{"formula": "a single Mo adatom on Rh(111) with a quarter monolayer of Cl", "xc": "PBEsol", "remark": "the adatom is metastable, as it's lower once it enters or rearranges the surface; the added element's arrangement is assumed", "closest Rh separation at the energetically most favourable adsorption site [Å]": 2.26, "height h at the preferred adsorption site, above the top atom of the clean surface [Å]": -0.03, "Bader charge at the most stable site [e]": 1.18, "absolute Hirshfeld spin moment of the adatom at its most stable site [Bohr magnetons]": 0.00}